First-principles data

Compound & Symmetry & System & Theory & Mean of the two principal surface stresses (tension positive) [N/m] \\
\hline
(01-12)-oriented BiSr4O6 surface & R-3c, no. 167 & terminated by half a layer of Bi over O & r²SCAN & 1.1 \\
(101)-oriented Ni2ZnO4 surface & I41/a, no. 88 & terminated by half a layer of Ni over Zn & r²SCAN & -0.5 \\
PtB2S4O16 & P-1 & (-111) surface, ending in O over BO & r²SCAN+rVV10 & 0.1 \\
(0001)-oriented Zr5GeSb3 surface & P63/mcm, no. 193 & terminated by half a layer of Zr2Ge over Zr3Sb3 & r²SCAN & 1.6 \\
(101)-oriented α-AgSbS2 surface & C2/c, no. 15 & terminated by half a layer of Ag over S & r²SCAN & 0.2 \\
NpP & Fm-3m & (100) surface, ending in NpP over NpP & r²SCAN & 0.8 \\
(010)-oriented In5Rh2Ba surface & Immm, no. 71 & terminated by 2 In over BaRh2In & r²SCAN & 0.5 \\
(31-1)-oriented Ti3Pb2O8 surface & C2/m, no. 12 & terminated by O over O and Ti & r²SCAN+rVV10 & 0.4 \\
(10-11)-oriented La2CaC surface & P-3m1, no. 164 & terminated by half a layer of Ca over La & r²SCAN & 0.6 \\
(001)-oriented YTe2 surface & P4/nmm, no. 129 & terminated by Te over Y & r²SCAN+rVV10 & 2.2 \\
(10-11)-oriented Fe4TmB surface & P6/mmm, no. 191 & terminated by half a layer of Tm over Fe & r²SCAN & 0.7 \\
(0001)-oriented TiP-type HfP surface & - & terminated by half a layer of P over Hf & r²SCAN & 1.4 \\
YCuSb2 & P4/nmm & (100) surface, ending in YCuSb2 over YCuSb2 & r²SCAN & 1.0 \\
(110)-oriented Ga3PdSr surface & Cmcm, no. 63 & terminated by Ga over 2 Ga & r²SCAN & 0.7 \\
(10-11)-oriented Nb5Si3B surface & P63/mcm, no. 193 & terminated by half a layer of Nb2B over NbSi & r²SCAN & 1.9 \\
(110)-oriented As2SeS2 surface & P21/c, no. 14 & terminated by half a layer of S over As, half a layer of S, As, S, As, half a layer of S and Se & r²SCAN+rVV10 & 0.3 \\